Simulation summary

r2SCAN predicts that an unsupported Ø 1.57 nm nanowire with [110] axial orientation, made of TaP (I4₁md, No. 109) (58 atoms/cell, cell formula Ta₂₉P₂₉, competing magnetic solution, m_max = 0.56 μ_B, Σm_i = 2.38 μ_B) (remark: partly reconstructed from the ideal cut; magnetic here, unlike the bulk, perhaps spuriously) has a relative energy per 58-atom cell (above its spin state with moments of up to 0.57 μB that sum to 2.09 μB) of 0.018 eV.